Hf3Zr2S4Se6 (Cm) by EV93 => hole effective mass (harmonic mean over directions) 0.325 m0
tetragonal F3 K1 Li2(100) surface (I4/mmm, No. 139), 7.5 Å thin film by DFT-HSE06 => calculated direct gap E_g,dir 7.910 eV
Ti2RhN (R-3m), (11-20) surface, 4.4 Å film by DFT-HSE06 => calculated E_gap 0.00 eV
rhombohedral Cs1 La1 S1 Te1 (R3m, No. 160), Y_La, 1 out of 13 by DFT-r2SCAN => ΔE_sub 0.36 eV
akimotoite (MgSiO3) by B1WC => calculated max. energy gap near E_F 7.834 eV, calculated highest occupied to lowest unoccupied eigenvalue gap 7.834 eV; vs lab value: MgSiO3 (enstatite, Pbca): band gap 8.8 eV (300 K, normal-incidence specular reflectance)
Sc10HfZrAg8 (I4/mmm) by DFT-PBEsol => atomic volume 19.9 Å³ per atom
Ge2STe (P21/m), (110) surface, 16.4 Å film by HSEsol+SOC => calculated direct gap E_g,dir 1.008 eV
infinite-layer CaCuO2 by DFT-r2SCAN => a-axis lattice constant 3.843 Å, unit-cell edge length c 3.171 Å; vs lab value: a = 3.85, c = 3.16 Å (tetragonal)
hexagonal Ag5 Se1(10-10) surface (P-62m, No. 189), 17.5 Å thin film by DFT-HSE06 => calculated E_gap 0.00 eV
tetragonal Ir2 Rh1 (P4/mmm, No. 123), V_Ir⁰ (next to 12 Ir), in the iridium-rich limit, using a cell of 54 atoms by DFT-HSE06 (remark: doubtful: it includes the strain energy of another functional's geometry) => formation energy 2.37 eV
ZrSnS3Se (P3m1) by optB88-vdW => calculated max. energy gap near E_F 0.480 eV, calculated highest occupied to lowest unoccupied eigenvalue gap 0.480 eV
CsRb2OsO4 (I-4m2), Ru substituting for Os, 1 in 4 by DFT-r2SCAN (remark: doubtful: the cell's symmetry or starting geometry may have kept it from a lower structure) => D(E) averaged from about 0.4 eV below to about 0.4 eV above E_F 0.363 states/eV per atom, spin polarization around the Fermi energy 90.76 %
delta-Al3Ni2, Mo_Ni, 1 out of 12 by mBEEF => D(E) averaged from about 0.4 eV below to about 0.4 eV above E_F 0.373 states/eV per atom
monoclinic Nb1 P2 Ta1 (C2, No. 5) by DFT-HSE06 => enthalpy of formation -1.15 eV atom⁻¹
tetragonal Hg2 Si1 Te4(101) surface (I-42m, No. 121), 5.6 Å thin film by HISS => calculated E_gap 2.52 eV
tetragonal Pt8 Ti1(100) surface (I4/mmm, No. 139), 8.3 Å thin film by DFT-HSE06 => D(E) averaged from about 0.2 eV below to about 0.2 eV above E_F 0.766 states/eV per atom